First-principles data

TaRu₄Al₃ (space group Im3̄m, No. 229); r2SCAN; shear modulus 123 GPa; E-modulus 315 GPa
CuAsO₂ (space group Pbcm, No. 57); r²SCAN+rVV10; incompressibility 30 GPa